HSE06 gives Zr$_2$OsCo [R-3m, no. 166] (+3% (110) biaxial strain, out-of-plane dimension fixed) (remark: not the ground state) a density of states N(E) averaged over approximately E$_F$ ± 0.4 eV of 0.421 states/eV per atom, a maximum site-projected spin moment of 1.925 μB, an E(ε) − E(0) of 36.16 meV/atom and a mean biaxial stress (tension positive) of 10.38 GPa.